Calculated properties

Calculations on an In dopant on a Fe site (In_Fe) in L21 Fe2MnSi (with 25% indium) with PBEsol yield a mean distance from the doped site to its 8 nearest neighbours of 2.763 Å and a change in volume per atom of 20.54 %.

With r2SCAN, we obtain for Cd substituting for La in monoclinic LaTaO4 [P21/c] (1 in 4) (remark: doubtful: the result may have an error that comes from the set-up or the analysis) a mean distance from the doped site to its 8 nearest neighbours of 2.537 Å.

With PBEsol, we obtain for a Sn dopant on a Si site (Sn_Si) in Pd4Si [Fdd2, orthorhombic] (site fraction 1/6) a mean distance from the doped site to its 8 nearest neighbours of 2.638 Å and a change in volume per atom of 0.278 %.

With r2SCAN, we obtain for a Sn dopant on a Fe site (Sn_Fe) in iron monosilicide [Pm-3m, cubic] (with 25% tin) a mean distance from the doped site to its 8 nearest neighbours of 2.606 Å and a change in volume per atom of 29.80 %.

With r2SCAN, we obtain for a Zr dopant on a La site (Zr_La) in Cu2La2O5 [P42/m, tetragonal] (site fraction 1/8) (remark: doubtful: a label or description may not fit the structure that was computed) a mean distance from the doped site to its 8 nearest neighbours of 2.376 Å.

Calculations on a Ni dopant on a Li site (Ni_Li) (next to 4 Li and 4 Si) in MgLi2Si [F-43m, cubic] (site fraction 1/32) with r2SCAN yield a mean distance from the doped site to its 8 nearest neighbours of 2.508 Å and a change in volume per atom of 0.069 %.

With PBEsol, we obtain for an Au dopant on a Cu site (Au_Cu) (next to 8 Al) in Al7Cu2NiPt2 [Cm, monoclinic] (with 25% gold) a mean distance from the doped site to its 8 nearest neighbours of 2.611 Å and a change in volume per atom of 1.948 %.

With r2SCAN, we obtain for a Sb dopant on a Ge site (Sb_Ge) (8-fold site) in Pd4ScCa2Ge3 [P-4m2, tetragonal] (with 6.67% antimony) a mean distance from the doped site to its 8 nearest neighbours of 2.904 Å and a change in volume per atom of 0.923 %.

With PBEsol, we obtain for an Ir dopant on a Sr site (Ir_Sr) in tetragonal perovskite strontium hafnium oxide (site fraction 1/6) (remark: doubtful: the cell, or its vacuum, may be too small for this result) a mean distance from the doped site to its 8 nearest neighbours of 2.599 Å.

With r2SCAN, we obtain for an In dopant on an Al site (In_Al) in AlCo3Y2Ge4 [P-4m2, tetragonal] (site fraction 1/4) a mean distance from the doped site to its 8 nearest neighbours of 2.780 Å.

Calculations on a Cd dopant on a Si site (Cd_Si) in alpha-diplatinum silicide (site fraction 1/8) with r2SCAN yield a mean distance from the doped site to its 8 nearest neighbours of 2.639 Å.

Calculations on a W dopant on a Zr site (W_Zr) in scheelite-type zirconium orthogermanate (site fraction 1/4) with r2SCAN (remark: doubtful: the run may have ended in a false, metastable or unconverged electronic or spin state) yield a mean distance from the doped site to its 8 nearest neighbours of 2.175 Å.

With r2SCAN, we obtain for a Na dopant on a Ni site (Na_Ni) in nickel disilicide [Fm-3m, cubic] (site fraction 1/8) a mean distance from the doped site to its 8 nearest neighbours of 2.598 Å and a change in volume per atom of 5.687 %.

With r2SCAN, we obtain for a Ti dopant on an Au site (Ti_Au) in purple gold (AuAl2) (site fraction 1/8) a mean distance from the doped site to its 8 nearest neighbours of 2.714 Å and a change in volume per atom of 1.365 %.

With r2SCAN, we obtain for a Sn dopant on an In site (Sn_In) in InSrBa2 [P4/mmm, tetragonal] (with 10% tin) a mean distance from the doped site to its 8 nearest neighbours of 3.604 Å.

With r2SCAN, we obtain for a La dopant on a Nb site (La_Nb) in Nb3S4 [P63/m, hexagonal] (with 8.33% lanthanum) (remark: doubtful: the result may have an error that comes from the set-up or the analysis) a mean distance from the doped site to its 8 nearest neighbours of 2.947 Å.

Calculations on Al substituting for Bi in tetragonal zircon BiVO4 [I41/amd] (1 in 6) with HSE06 (remark: doubtful: the result may have an error that comes from the set-up or the analysis) yield a mean distance from the doped site to its 8 nearest neighbours of 2.463 Å.

With r2SCAN, we obtain for Ti substituting for Sc (next to 4 Pt and 4 Rh) in Sc3Rh2Pt [P4/mmm] (3.7% Ti) a mean distance from the doped site to its 8 nearest neighbours of 2.718 Å and a change in volume per atom of -0.406 %.

Calculations on Cr substituting for Fe in FeAl [Pm-3m] (1 in 16) with r2SCAN (remark: doubtful: the cells may differ in a second way, such as a distortion that only some of them made, so their differences needn't come from the stated change) yield a mean distance from the doped site to its 8 nearest neighbours of 2.679 Å.

Calculations on an Ir dopant on an In site (Ir_In) (site 1 of 2) in indium monoantimonide-IV [Cmcm, orthorhombic] (site fraction 1/12) with PBEsol yield a mean distance from the doped site to its 8 nearest neighbours of 3.002 Å and a change in volume per atom of -1.873 %.

Calculations on a Ta dopant on a Sc site (Ta_Sc) in ZnCoZrSc [F-43m, cubic] (site fraction 1/8) with r2SCAN (remark: doubtful: the cells may be in different spin or electronic states, so their differences needn't come from the stated change) yield a mean distance from the doped site to its 8 nearest neighbours of 2.745 Å.

With r2SCAN, we obtain for an Y dopant on an Ir site (Y_Ir) in IrGe4 [P3121, trigonal] (site fraction 1/6) a mean distance from the doped site to its 8 nearest neighbours of 3.104 Å and a change in volume per atom of 4.363 %.

Calculations on a Ca dopant on a La site (Ca_La) in AgLa2F8 [C2/m, monoclinic] (site fraction 1/6) with r2SCAN yield a mean distance from the doped site to its 8 nearest neighbours of 2.409 Å and a change in volume per atom of -9.707 %.

Calculations on a Rh dopant on a Sc site (Rh_Sc) in scandium orthoaluminate perovskite [Pnma, orthorhombic] (site fraction 1/8) with HSE06 (remark: doubtful: a label or description may not fit the structure that was computed) yield a mean distance from the doped site to its 8 nearest neighbours of 2.250 Å.

Calculations on a Pt dopant on a Ta site (Pt_Ta) (site 2 of 2) in tantalum triselenide [P21/m, monoclinic] (site fraction 1/8) with r2SCAN+rVV10 (remark: doubtful: the result may have an error that comes from the set-up or the analysis) yield a mean distance from the doped site to its 8 nearest neighbours of 2.739 Å.

With r2SCAN, we obtain for a Mn dopant on a Ta site (Mn_Ta) in AuTaHf2 [P4/mmm, tetragonal] (site fraction 1/8) (remark: doubtful: a missing or small moment may come from starting with too little spin, or none) a mean distance from the doped site to its 8 nearest neighbours of 2.802 Å and a change in volume per atom of -1.399 %.

With r2SCAN, we obtain for Cr substituting for V in B2 VRu [Pm-3m] (1 in 16) a mean distance from the doped site to its 8 nearest neighbours of 2.658 Å.

With PBEsol, we obtain for a Pd dopant on a Fe site (Pd_Fe) (next to 8 Fe) in triiron silicide [Fm-3m, cubic] (with 16.7% palladium) a mean distance from the doped site to its 8 nearest neighbours of 2.558 Å and a change in volume per atom of 8.915 %.